First-principles data

We ran r2SCAN meta-GGA on PbFCl-type LaSF and found that its density is 5.51 g/cm³, its energy above competing phases is -43 meV/atom and its cohesive energy is 6.05 eV/atom. When it is measured, the density is 5.54 g/cm³ (tetragonal PbFCl type, 298 K, directly measured, not X-ray).
When KMn3AsTe2 (space group Immm) is calculated with r2SCAN meta-GGA, the density is 4.34 g/cm³ and the cohesive energy is 3.28 eV/atom.
When MnP (space group P4/nmm) is calculated with r2SCAN meta-GGA, the density is 3.65 g/cm³, the energy above competing phases is 283 meV/atom, the cohesive energy is 3.58 eV/atom and the states at Fermi level is 0.15 per eV per atom. Measurements on MnP (Pnma) find a density of 5.71 g/cm³.
When La₂Ir₃Ge₅ (space group Ibam, orthorhombic) is calculated with r2SCAN meta-GGA, the density is 10.67 g/cm³, the energy above competing phases is -11 meV/atom, the cohesive energy is 5.70 eV/atom and the states at Fermi level is 0.36 per eV per atom.
We ran r2SCAN+rVV10 on Rb₂MgNiBr₆ (space group P4/mmm, tetragonal) and found that its density is 4.33 g/cm³, its energy above competing phases is 44 meV/atom and its cohesive energy is 3.22 eV/atom.
We ran DFT (PBE) on SrAl₂ (space group I4₁/amd, tetragonal) and found that its density is 2.85 g/cm³, its energy above competing phases is 58 meV/atom, its cohesive energy is 3.03 eV/atom and its states at Fermi level is 0.67 per eV per atom. In experiments on SrAl2 (orthorhombic, Imma), the density is 3.12 g/cm³.
When SrEuP2O6 (space group P3m1) is calculated with r2SCAN meta-GGA, the density is 4.72 g/cm³, the energy above competing phases is 183 meV/atom and the cohesive energy is 5.55 eV/atom.
We ran r2SCAN meta-GGA on Li₃Ni₄MnO₈ (space group C2/m, monoclinic) and found that its density is 5.29 g/cm³, its energy above competing phases is 14 meV/atom, its cohesive energy is 4.74 eV/atom and its states at Fermi level is 0.23 per eV per atom.